Y₂O₃ glass, Mgᵢ defect | HSE06 hybrid DFT (remark: this method missed its lab check; a learned potential made the glass; only 2 of 6 sites gave a value) | standard deviation over sites of the vertical charge transition level above the VBM, charge +1 to +2 0.45 eV
amorphous Sn38Zn32In30 oxide | r2SCAN meta-GGA (remark: a learned potential made the glass) | static dielectric constant ε0 15.459
(Ge₀.₅₁Ti₀.₄₉)O₂ glass | r2SCAN+rVV10 (remark: a learned potential made the glass) | site-averaged Ge Born charge 3.80 e | site-averaged O Born charge -2.09 e | site-averaged Ti Born charge 4.56 e
amorphous InGaZnO4, interstitial H, mean over sites, Fermi level at the valence band's top, against H2 molecules | r2SCAN meta-GGA (remark: the same calculation in HSE06 failed its lab check; a learned potential made the glass) | defect formation enthalpy in charge state +1 -2.17 eV